DFT results

formula & symmetry & theory & result \\
\hline
InAl2GaP2Sb2 & Pm & r²SCAN & minimum optical phonon frequency ω$_{min}$ at the Γ point (imaginary modes negative) 52.83 cm^-1 \\
Cs$_{2}$N$_{3}$I & #127 & r²SCAN & ε$_{s}$ 6.1 \\